Task: estimate the r²SCAN+rVV10 result for SrCd₃O₄ (Pm3̄m).
Answer: calculated Eg^dir 0.72 eV

Task: estimate the r²SCAN+D4 result for 2H-TaSe₂ (P6₃/mmc).
Answer: E_f -0.94 eV/atom

Q: What does r²SCAN give for MgSi (P2₁/m)?
A: The lowest intraband plasma frequency over all polarization directions is 2.19 eV, the ħω_p (largest principal component) is 3.62 eV, the ωp (E ∥ a) is 3.36 eV, the unscreened plasma frequency along b is 3.62 eV, the plasma frequency ωp along c is 2.20 eV and the RMS Fermi velocity vF,rms is 5.78 10⁵ m/s.

Task: estimate the HSE result for Y₃CuSiSe₇ (P6₃).
Answer: net magnetization 0.00 μ_B/atom